First-principles data

formula  symmetry  theory  computed fundamental gap including spin–orbit effects [eV]  lab value
Pt2SbAs  P3m1  DFT-HSE06  0.00  -
PdPtAuBi  F-43m  DFT-r2SCAN  0.00  -
La4Bi2AsTe  P2/m, no. 10  r²SCAN+rVV10  0.00  -
Ca2NiPt4Si3  P-4m2, no. 115  DFT-r2SCAN  0.00  -
SrPt2Zn3  P6/mmm  DFT-r2SCAN  0.00  -
LiPtIn2  Fm-3m, no. 225  DFT-r2SCAN  0.00  -
BaUTe4  C2/m, no. 12  r²SCAN+rVV10  0.00  -
Ca4AgAuN2  Amm2, no. 38  DFT-HSE06  0.00  -
LaNb3O9  C2/m  DFT-HSE06  3.24  LaNb3O9 (perovskite): band gap 3.22 eV
LiMn5I12  C2/m, no. 12  r²SCAN+U+rVV10  0.00  -
Pd3Cu2Au3  Immm  DFT-r2SCAN  0.00  -
Cs2UTa3O12  R-3m  DFT-r2SCAN  0.00  -